Simulation summary

1. O-deficient, Pb-doped monoclinic HfO2 (P21/c), 6.25% of cation sites holding Pb and 3.12% of O sites empty for charge neutrality, stress-free, one quasi-random Hf30Pb2O62 cell: r2SCAN+rVV10 average effective coordination number of Pb 4.2, mean bond length at Pb sites 2.329 Å, average effective coordination number of Hf 6.6, mean bond length at Hf sites 2.121 Å, average effective coordination number of O 3.3, mean bond length at O sites 2.125 Å
2. rutile TiO2 with 1 Pb for Ti and 2 interstitial H in 8 formula units, lowest arrangement found, stress-free, space group Cm: r2SCAN+rVV10 (remark: not checked against measurements) effective CN of Pb atoms 5.6, maximum deviation of lead from its ideal crystallographic position 0.41 Å, maximum deviation of oxygen from its ideal crystallographic position 0.47 Å, average distance from H to its bonded neighbors 0.970 Å, shortest bond distance involving hydrogen 0.970 Å, effective CN of H atoms 1